Simulation summary

Calculations on Ca4BiNTe (No. 63) with r2SCAN+rVV10 yield an average self-force constant of Ca of 85 N/m, an average self-force constant of Bi of 77 N/m, an average self-force constant of N of 124 N/m and an average self-force constant of Te of 63 N/m.